Calculated properties

| compound | system | functional | remark | result |
|---|---|---|---|---|
| bare Ru(10-10) surface | ordered monolayer of the thiol C4H10S (R-SH → RS* + ½ H2, R = butyl), 3.49 molecules per square nanometre, with 2 in the computational cell | optB88-vdW on rev-vdW-DF2 geometries | this kind of calculation missed its lab check; such changes were mostly too negative; noisy by about 0.05 eV | work function shift relative to the uncoated surface -1.32 eV |
| bare Al(111) surface | ordered monolayer of the carboxylic acid C12H22O2 (R-COOH → RCOO* + ½ H2, R = undec-10-enyl), 4.15 molecules per square nanometre, with 2 in the computational cell | BEEF-vdW on rev-vdW-DF2 geometries | this kind of calculation missed its lab check; such changes were mostly too negative; a thicker slab binds a little more weakly | work function shift relative to the uncoated surface -1.20 eV |
| bare Ir(111) surface | ordered monolayer of the amine C12H27N (R-NH2 → RNH2*, R = dodecyl), 4.49 molecules per square nanometre, with 2 in the computational cell | optB88-vdW on rev-vdW-DF2 geometries | this kind of calculation missed its lab check; such changes were mostly too negative; noisy by about 0.05 eV | work function shift relative to the uncoated surface -3.43 eV |
| unpassivated (110) face of rutile-structured SnO2 | ordered monolayer of the carboxylic acid C19H38O2 (R-COOH → RCOO* + H*, R = octadecyl, H* on a surface anion), 2.33 molecules per square nanometre, with 1 in the computational cell | rev-vdW-DF2 | this kind of calculation missed its lab check; sensitive to the slab's thickness; such changes were mostly too negative | vacuum level shift ΔE_vac on coating, excluding band bending -1.92 eV |
| unpassivated (110) face of rutile-structured GeO2 | ordered monolayer of the thiol C6H6S (R-SH → RS* + H*, R = phenyl, H* on a surface anion), 2.8 molecules per square nanometre, with 1 in the computational cell | optB88-vdW on rev-vdW-DF2 geometries | this kind of calculation missed its lab check; sensitive to the slab's thickness; such changes were mostly too negative | vacuum level shift ΔE_vac on coating, excluding band bending -1.68 eV |
| bare tetragonal SrTiO3(001), SrO-ended | ordered monolayer of C6H6O (R-OH → RO* + H*, R = phenyl, H* on a surface anion), 2.2 molecules per square nanometre, with 2 in the computational cell | optB88-vdW on rev-vdW-DF2 geometries | this kind of calculation missed its lab check; such changes were mostly too negative | vacuum level shift ΔE_vac on coating, excluding band bending 1.70 eV |
| bare hexagonal La2O3(0001) | ordered monolayer of the alcohol C8H18O (R-OH → RO* + H*, R = octyl, H* on a surface anion), 4.99 molecules per nm², 2 per cell | rev-vdW-DF2 | this kind of calculation missed its lab check; such changes were mostly too negative; includes a rearrangement of the surface | vacuum level shift ΔE_vac on coating, excluding band bending -0.98 eV |
| bare WC(0001), ending in W | ordered monolayer of the carboxylic acid C5H10O2 (R-COOH → RCOO* + ½ H2, R = butyl), 5.47 molecules per square nanometre, with 2 in the computational cell | optB88-vdW on rev-vdW-DF2 geometries | this kind of calculation missed its lab check; such changes were mostly too negative; noisy by about 0.05 eV; a carboxylate has bent over, and binds through its carbon too | work function shift relative to the uncoated surface -1.18 eV |
| α-quartz SiO2(0001) surface with a geminal silanol density of 9.7 nm⁻² | ordered monolayer of the aminosilane C11H19NSi (O-H* + R-SiMe2(NMe2) → O-SiMe2R* + HNMe2, R = benzyl), 3.25 molecules per square nanometre, with 2 in the computational cell | rev-vdW-DF2 | this kind of calculation missed its lab check; such changes were mostly too negative | vacuum level shift ΔE_vac on coating, excluding band bending -1.10 eV |
| hydroxylated α-Al2O3(0001), with 15.3 bridging OH per nm² | ordered monolayer of the silanetriol C6H3F5O3Si (O-H* + R-Si(OH)3 → O-Si(OH)2R* + H2O, R = pentafluorophenyl), 2.56 molecules per nm², 1 per cell | rev-vdW-DF2 | this kind of calculation missed its lab check; such changes were mostly too negative; the silanes aren't cross-linked | vacuum level shift ΔE_vac on coating, excluding band bending 2.11 eV |
| bare (110) surface of RuAl | ordered monolayer of the carboxylic acid C5H10O2 (R-COOH → RCOO* + ½ H2, R = butyl), 3.99 molecules per square nanometre, with 1 in the computational cell | rev-vdW-DF2 | this kind of calculation missed its lab check; r2SCAN+rVV10's magnetism here may be an artefact; such changes were mostly too negative | work function shift relative to the uncoated surface -1.13 eV |
| bare Ti(0001) | ordered monolayer of the amine C12H27N (R-NH2 → RNH2*, R = dodecyl), 3.85 molecules per nm², 2 per cell | rev-vdW-DF2 | this kind of calculation missed its lab check; r2SCAN+rVV10's magnetism here may be an artefact; such changes were mostly too negative; without spin, though the layer may be magnetic | work function shift relative to the uncoated surface -2.42 eV |